BaSO4 in Pnma by r²SCAN -> static k value 11.0; vs experiment: static permittivity = 7.7 (barite, single crystal, principal axis 3)